At the DFT (r2SCAN) level, KCu2S2 [I4/mmm, #139] shows a r2SCAN resistivity of a square wire of width 8 nm at 300 K of 52.2 uOhm cm. According to DFT (r2SCAN), Lu3ScSb2 [P-4m2, #115] has a r2SCAN resistivity of a square wire of width 8 nm at 300 K of 43.6 uOhm cm. According to DFT (r2SCAN), SrRhAs [P2_13, #198] has a r2SCAN resistivity of a square wire of width 8 nm at 300 K of 87.3 uOhm cm. According to DFT (r2SCAN), Mg6RhGe2H6 [P-3m1, #164] has a r2SCAN resistivity of a square wire of width 8 nm at 300 K of 72.5 uOhm cm. According to DFT (r2SCAN), CaAg10P2 [I4/mmm, #139] has a r2SCAN resistivity of a square wire of width 8 nm at 300 K of 25.4 uOhm cm. According to DFT (r2SCAN), ε-Ti2N [P42/mnm] has a r2SCAN resistivity of a square wire of width 8 nm at 300 K of 18.5 uOhm cm. At the DFT (r2SCAN) level, Ni3Be2Zn [P4/mmm, #123] shows a r2SCAN resistivity of a square wire of width 8 nm at 300 K of 12.5 uOhm cm. According to DFT (r2SCAN), MgIn3 [Pm-3m] has a r2SCAN resistivity of a square wire of width 8 nm at 300 K of 20.4 uOhm cm. At the DFT (r2SCAN) level, NiPtZn2 [I4/mmm, #139] shows a r2SCAN resistivity of a square wire of width 8 nm at 300 K of 10.8 uOhm cm. According to DFT (r2SCAN), Pt4ZnInSi [P4/mmm] has a r2SCAN resistivity of a square wire of width 8 nm at 300 K of 12.5 uOhm cm. At the DFT (r2SCAN) level, Li2MgPt [F-43m, #216] shows a r2SCAN resistivity of a square wire of width 8 nm at 300 K of 29.1 uOhm cm. At the DFT (r2SCAN) level, CsCu2S2 [I4/mmm, #139] shows a r2SCAN resistivity of a square wire of width 8 nm at 300 K of 55.0 uOhm cm.